Calculated properties

When the (0001) surface of RbTl2I3 in P-3m1 is calculated with r²SCAN, the surface formation energy is 0.15 J m⁻².
When the (10-11) face of Mg-Ni-Pt compound Mg2Ni3Pt in R-3m, No. 166 is calculated with r²SCAN, the surface formation energy is 1.76 J m⁻².
When the (110) face of zirconium platinum silicide (ZrPt8Si4) in I4/mmm, No. 139 is calculated with r²SCAN (remark: perhaps lowered by a distortion), the surface formation energy is 0.95 J m⁻².
We ran r2SCAN+U+rVV10 on the (012) face of copper oxide (CuO) in P-1, No. 2 (remark: perhaps lowered by a distortion) and found that its surface formation energy is 1.45 J m⁻².